At the r²SCAN level, TiSi2 (Strukturbericht C54), (101) twin boundary, Sb on Si site (most stable site, one solute atom per 0.80 nm², with a the shortest axis and c the longest) shows a d_min(Sb-Ti) at the Sb solute of 2.63 Å, a d_min(Sb-Si) at the Sb solute of 2.67 Å, a Bader charge of the Sb solute of -0.58 e and a site volume of the Sb solute from Voronoi tessellation of 15.2 Å^3.